DFT results

At the GGA-PBEsol level, the neutral H interstitial in LaGa₆Al (No. 123) (32-site supercell) shows a largest shift of a host atom of 0.216 Å.
According to r²SCAN+SOC, Sr₂Ir₂CuSi₃ (No. 38) has a theoretical band gap of 0.00 eV.
According to HSE03, TaNb₃Zn₄ (No. 107) has a volume of 17.0 Å³/atom.
At the GGA-PBEsol level, a La atom occupying a Sr lattice site in SrCa₂Ga₂ (No. 127) (substitution level 1/6) (remark: doubtful) shows a substitution energy of 0.05 eV.
According to r²SCAN+SOC, Y substituting for Sc (11-fold site) in Sc6RuTe2 (P31m) (1 in 18) has a density of states within about 0.4 eV of the Fermi level of 0.828 states/eV per atom.
At the GGA-PBEsol level, a Pb atom occupying a Si lattice site (site 1 of 2) in Ti₂SiMoC₄ (No. 156) (substitution level 1/6) shows a substitution energy of 2.27 eV.
At the HSE level, PdNiF₂(112̄0) (No. 166) (7.1 Å thick layer) shows an ionization energy of 4.71 eV.
According to DFT-LDA, the neutral H interstitial in Fr₂Na₃Br₅ (No. 12) (30-site supercell) has a net spin moment of the cell of 1 μB.